Computed values

HSE predicts that RbMgCrCl6 (P312) (spins ferromagnetic) has a calculated band gap of 4.17 eV.
HSEsol gives CsNa2Bi (Fm-3m) a calculated band gap of 0.60 eV.
AM05 gives MnCu2TeO6 (R3) a calculated band gap of 0.00 eV.
r2SCAN0 gives K2MnS2 (Ibam) (+1.5% axial strain in the [100] direction) a calculated band gap of 3.93 eV.
HISS gives NaLuTe2 (P3m1) (ordered, space group P3m1, 38% unlike pairs) a calculated band gap of 0.00 eV.
PBEsol0 predicts that AuInGeSe2S2 (C2) (ε = +1.6% along [100], all other strain components zero) has a calculated band gap of 2.28 eV.
HSE predicts that KNaPuCl6 (Cm) (ε_biax = +3% in the (001) plane) has a calculated band gap of 3.22 eV.
PBEsol+DMFT gives Co2PtNi (P4/mmm) (biaxially strained by -2.4% in the (001) plane, cell otherwise fixed) a calculated band gap of 0.00 eV.
HSE predicts that AgAlO2 (P63/mmc) has a calculated band gap of 2.91 eV. When AgAlO2 (β, cristobalite type) is measured, the band gap is 2.83 eV.
vdW-DF2 predicts that Zr2Ru3PdSi2Ge (Amm2) has a calculated band gap of 0.00 eV.
HSE predicts that MnIr4Ge6 (I-42m) (constrained to the MnCo4Ge6 lattice) has a calculated band gap of 0.00 eV.
HSE gives Ba2Pd4Sn3Bi (P-4m2) a calculated band gap of 0.00 eV.
GGA-PBEsol predicts that Ag2HgSnSTe3 (Cm) (ε_biax = +1.6% in the (010) plane) has a calculated band gap of 0.00 eV.
HSE06+D3 gives C6H4BrNO (P21) (remark: doubtful: it relaxed to a cell whose proportions differ from the given one's by over 8%) a calculated band gap of 2.56 eV.
HSE gives Na2ScTiO4 (P2/m) (ε_biax = +2.4% in the (001) plane) a calculated band gap of 2.28 eV.
r²SCAN predicts that Ba3Co2O6 (I4/mmm) has a calculated band gap of 0.00 eV.